Computed values

Within HSE06, the neutral Pt vacancy in Pt₃Ti₂Zr₃ (No. 193) (32 atoms/cell) is found to have an electronic density of states near the Fermi level (within about 0.4 eV) of 0.696 states/eV per atom.

Nb incorporated on the Zr sublattice (site 1 of 2) in Ru₂MoZr₃Si₃ (No. 8) (1-in-9 replacement) was studied in rMS-RPBEl, where its electronic density of states near the Fermi level (within about 0.4 eV) equals 0.380 states/eV per atom.

A neutral Ta-on-Mo antisite (next to 2 Mo and 6 W) in Mo₃W₈Ta (No. 12) (36 atoms/cell) was studied in PBEsol, where its electronic density of states near the Fermi level (within about 0.4 eV) equals 0.466 states/eV per atom.

A neutral Mg self-interstitial in Al₂Au₈Mg (No. 2) (33 atoms/cell) was studied in WC, where its electronic density of states near the Fermi level (within about 0.4 eV) equals 0.225 states/eV per atom.

Within SCAN+rVV10, orthorhombic PtSi (Pnma) is found to have an electronic density of states near the Fermi level (within about 0.4 eV) of 0.219 states/eV per atom.

Ni incorporated on the Pd sublattice (14-fold site) in In₃Pd₄Mg₂ (No. 164) (1-in-16 replacement) was studied in r2SCAN+rVV10, where its electronic density of states near the Fermi level (within about 0.4 eV) equals 0.348 states/eV per atom.

A neutral Pt-on-Rh antisite in PtRh (No. 141) (32 atoms/cell) was studied in r2SCAN, where its electronic density of states near the Fermi level (within about 0.4 eV) equals 1.534 states/eV per atom.

Within optPBE-vdW, C substituting for N (next to 4 Ti and 2 W) in Ti2W2N3 (I4/mmm) (1 in 15) is found to have an electronic density of states near the Fermi level (within about 0.4 eV) of 0.375 states/eV per atom.

Mg incorporated on the Pt sublattice in A15 PtNb₃ (No. 223) (1-in-8 replacement) was studied in optB88-vdW, where its electronic density of states near the Fermi level (within about 0.4 eV) equals 1.038 states/eV per atom.

Within HSE06, Si substituting for Al in TiRuRhAl (F-43m) (1 in 8) is found to have an electronic density of states near the Fermi level (within about 0.4 eV) of 0.262 states/eV per atom.

Within HISS, InNi₆Sb (No. 123) (remark: doubtful: the average over energy may be far from the value at the Fermi level itself, and can even change the other way) is found to have an electronic density of states near the Fermi level (within about 0.4 eV) of 0.441 states/eV per atom.

Cl incorporated on the Fe sublattice (4-fold site) in cubic Fe₃O₄ (1-in-12 replacement) was studied in r2SCAN, where its electronic density of states near the Fermi level (within about 0.4 eV) equals 0.381 states/eV per atom, its spin polarization near the Fermi level equals -95.96 %, its cell spin magnetic moment equals 53 μ_B and its largest atomic spin magnetic moment equals 4.008 μ_B.

Br incorporated on the S sublattice (site 4 of 4) in Pt₃TaS₄Se₄ (No. 156) (1-in-12 replacement) was studied in r2SCAN, where its electronic density of states near the Fermi level (within about 0.4 eV) equals 0.190 states/eV per atom.

Ag11AuSn4 (Pm) (close pair) was studied in PBEsol (remark: doubtful), where its electronic density of states near the Fermi level (within about 0.4 eV) equals 0.288 states/eV per atom.

Within r2SCAN, the neutral Sn vacancy in Sn₂Ag (No. 139) (27 atoms/cell) is found to have an electronic density of states near the Fermi level (within about 0.4 eV) of 0.390 states/eV per atom.

The neutral Y vacancy in NiIrY₂ (No. 225) (32 atoms/cell) was studied in PBEsol, where its electronic density of states near the Fermi level (within about 0.4 eV) equals 0.507 states/eV per atom.

Within PBEsol, Zn incorporated on the Fe sublattice (site 2 of 2) in NiPt₅Fe₄ (No. 123) (25% Zn doping) is found to have an electronic density of states near the Fermi level (within about 0.4 eV) of 0.875 states/eV per atom, a spin polarization near the Fermi level of -28.47 %, a cell spin magnetic moment of 10.73 μ_B and a largest atomic spin magnetic moment of 2.939 μ_B.

Cu incorporated on the Si sublattice in D88 Ti₅Si₃ (8.33% Cu doping) was studied in LDA, where its electronic density of states near the Fermi level (within about 0.4 eV) equals 0.791 states/eV per atom.

Within BEEF-vdW, a neutral La interstitial in La2AgIr3Ge4 (C222) (30-atom cell) is found to have an electronic density of states near the Fermi level (within about 0.4 eV) of 0.559 states/eV per atom.

In incorporated on the Au sublattice in Au₂Pd₉Cr (No. 123) (1-in-4 replacement) was studied in MS-B86bl (remark: not the ground state; doubtful), where its electronic density of states near the Fermi level (within about 0.4 eV) equals 1.100 states/eV per atom and its cell spin magnetic moment equals 6.377 μ_B.

Within r2SCAN, Ag₃Ti₃S₈ (No. 166) is found to have an electronic density of states near the Fermi level (within about 0.4 eV) of 0.314 states/eV per atom.

Fe incorporated on the Co sublattice in TiCoScSi₂ (No. 12) (1-in-6 replacement) was studied in HSE12s, where its electronic density of states near the Fermi level (within about 0.4 eV) equals 0.314 states/eV per atom.

Zr incorporated on the Ti sublattice in TiCaSb₂ (No. 166) (1-in-7 replacement) was studied in HISS, where its electronic density of states near the Fermi level (within about 0.4 eV) equals 0.191 states/eV per atom.

Bi₂AgSbTe₄ (No. 139) was studied in BLYP, where its electronic density of states near the Fermi level (within about 0.4 eV) equals 0.482 states/eV per atom.

Within HSE06, YWO4 (Cmmm) is found to have an electronic density of states near the Fermi level (within about 0.4 eV) of 0.323 states/eV per atom.

Within LAK, a neutral La self-interstitial in Rh₂LaP₂ (No. 154) (30 atoms/cell) is found to have an electronic density of states near the Fermi level (within about 0.4 eV) of 0.436 states/eV per atom.

Within r2SCAN, Sn incorporated on the Ga sublattice in Al₃Ga₂RuSc₃ (No. 157) (1-in-6 replacement) is found to have an electronic density of states near the Fermi level (within about 0.4 eV) of 0.455 states/eV per atom.

Mg incorporated on the Bi sublattice (4-fold site) in Bi₂PdLa (No. 12) (1-in-16 replacement) was studied in PBEsol, where its electronic density of states near the Fermi level (within about 0.4 eV) equals 0.540 states/eV per atom.

GaZnMg (No. 187) was studied in vdW-DF2, where its electronic density of states near the Fermi level (within about 0.4 eV) equals 0.298 states/eV per atom.

The neutral Pt vacancy in Al₂PdPtZr₂ (No. 187) (36 atoms/cell) was studied in PBEsol, where its electronic density of states near the Fermi level (within about 0.4 eV) equals 0.587 states/eV per atom.

O incorporated on the N sublattice (site 3 of 6) in Al₂In₂N₃Sb (No. 6) (1-in-12 replacement) was studied in r2SCAN+D3(BJ), where its electronic density of states near the Fermi level (within about 0.4 eV) equals 0.114 states/eV per atom.

D019 InNi₃ was studied in PBEsol, where its electronic density of states near the Fermi level (within about 0.4 eV) equals 1.170 states/eV per atom, its spin polarization near the Fermi level equals -18.64 % and its largest atomic spin magnetic moment equals 0.174 μ_B.